## TlPO3 (thallium(I) metaphosphate) in P-42_1c, #114
r²SCAN shifted to the HSE06 gap results
photon energy at which the direct absorption coefficient reaches 1 μm⁻¹: 4.61 eV
calculated optical absorption onset relative to E_g: 0.08 eV
photon energy at which the direct absorption coefficient reaches 10 μm⁻¹: 5.35 eV
589 nm absorption coefficient due to k-conserving transitions: 0.00 per μm
ideal solar cell efficiency for a 0.5 μm thick absorber with direct absorption only: 0.0 %

## Li2SrHfF8 in I-4, #82
r²SCAN shifted to the HSE06 gap results
photon energy at which the direct absorption coefficient reaches 1 μm⁻¹: 9.52 eV
calculated optical absorption onset relative to E_g: 0.06 eV
photon energy at which the direct absorption coefficient reaches 10 μm⁻¹: 9.88 eV
589 nm absorption coefficient due to k-conserving transitions: 0.00 per μm
ideal solar cell efficiency for a 0.5 μm thick absorber with direct absorption only: 0.0 %

## LaZnCl5 in C2/c, #15
r²SCAN+rVV10 shifted to the HSE06 gap results
photon energy at which the direct absorption coefficient reaches 1 μm⁻¹: 6.05 eV
calculated optical absorption onset relative to E_g: 0.10 eV
photon energy at which the direct absorption coefficient reaches 10 μm⁻¹: 6.14 eV
589 nm absorption coefficient due to k-conserving transitions: 0.00 per μm
ideal solar cell efficiency for a 0.5 μm thick absorber with direct absorption only: 0.0 %

## KNa2IrN2 in Pnnm, #58
r²SCAN shifted to the HSE06 gap results
photon energy at which the direct absorption coefficient reaches 1 μm⁻¹: 3.49 eV
calculated optical absorption onset relative to E_g: 0.16 eV
photon energy at which the direct absorption coefficient reaches 10 μm⁻¹: 3.81 eV
589 nm absorption coefficient due to k-conserving transitions: 0.00 per μm
ideal solar cell efficiency for a 0.5 μm thick absorber with direct absorption only: 1.2 %

## C12H10ClNO2Ru in P-1
r²SCAN+rVV10 shifted to the HSE06 gap results
photon energy at which the direct absorption coefficient reaches 1 μm⁻¹: 3.58 eV
calculated optical absorption onset relative to E_g: 0.09 eV
photon energy at which the direct absorption coefficient reaches 10 μm⁻¹: 3.80 eV
589 nm absorption coefficient due to k-conserving transitions: 0.00 per μm
ideal solar cell efficiency for a 0.5 μm thick absorber with direct absorption only: 0.9 %

## Sr2YTaO6 (strontium yttrium tantalate) in C2/m, #12
r²SCAN shifted to the HSE06 gap results
photon energy at which the direct absorption coefficient reaches 1 μm⁻¹: 5.67 eV
calculated optical absorption onset relative to E_g: 0.32 eV
photon energy at which the direct absorption coefficient reaches 10 μm⁻¹: 5.90 eV
589 nm absorption coefficient due to k-conserving transitions: 0.00 per μm
ideal solar cell efficiency for a 0.5 μm thick absorber with direct absorption only: 0.0 %

## NaUO3Cl in P2_1/m, #11
r²SCAN shifted to the HSE06 gap + SOC results
photon energy at which the direct absorption coefficient reaches 1 μm⁻¹: 3.44 eV
calculated optical absorption onset relative to E_g: 0.12 eV
photon energy at which the direct absorption coefficient reaches 10 μm⁻¹: 3.71 eV
589 nm absorption coefficient due to k-conserving transitions: 0.00 per μm
ideal solar cell efficiency for a 0.5 μm thick absorber with direct absorption only: 1.4 %

## Na3Sm2DySe6 in C2/m, #12
r²SCAN+rVV10 shifted to the HSE06 gap results
remark: 4f levels left out
photon energy at which the direct absorption coefficient reaches 1 μm⁻¹: 3.42 eV
calculated optical absorption onset relative to E_g: 0.86 eV
photon energy at which the direct absorption coefficient reaches 10 μm⁻¹: 3.49 eV
589 nm absorption coefficient due to k-conserving transitions: 0.00 per μm
ideal solar cell efficiency for a 0.5 μm thick absorber with direct absorption only: 1.2 %

## NaHg2Cl5 in P1, #1
r²SCAN+rVV10 shifted to the HSE06 gap results
photon energy at which the direct absorption coefficient reaches 1 μm⁻¹: 4.24 eV
calculated optical absorption onset relative to E_g: 0.80 eV
photon energy at which the direct absorption coefficient reaches 10 μm⁻¹: 4.78 eV
589 nm absorption coefficient due to k-conserving transitions: 0.00 per μm
ideal solar cell efficiency for a 0.5 μm thick absorber with direct absorption only: 0.0 %

## čejkaite (tetrasodium uranyl tricarbonate) in Cc, #9
r²SCAN shifted to the HSE06 gap results
photon energy at which the direct absorption coefficient reaches 1 μm⁻¹: 4.26 eV
calculated optical absorption onset relative to E_g: 0.00 eV
photon energy at which the direct absorption coefficient reaches 10 μm⁻¹: 5.07 eV
589 nm absorption coefficient due to k-conserving transitions: 0.00 per μm
ideal solar cell efficiency for a 0.5 μm thick absorber with direct absorption only: 0.0 %

## InSnICl2 in P1, #1
r²SCAN+rVV10 shifted to the HSE06 gap results
photon energy at which the direct absorption coefficient reaches 1 μm⁻¹: 2.85 eV
calculated optical absorption onset relative to E_g: 0.21 eV
photon energy at which the direct absorption coefficient reaches 10 μm⁻¹: 3.11 eV
589 nm absorption coefficient due to k-conserving transitions: 0.00 per μm
ideal solar cell efficiency for a 0.5 μm thick absorber with direct absorption only: 5.8 %

## LiUO2(AsO4)·4H2O in P4/n, #85
r²SCAN shifted to the HSE06 gap + SOC results
photon energy at which the direct absorption coefficient reaches 1 μm⁻¹: 4.79 eV
calculated optical absorption onset relative to E_g: 0.11 eV
photon energy at which the direct absorption coefficient reaches 10 μm⁻¹: 5.73 eV
589 nm absorption coefficient due to k-conserving transitions: 0.00 per μm
ideal solar cell efficiency for a 0.5 μm thick absorber with direct absorption only: 0.0 %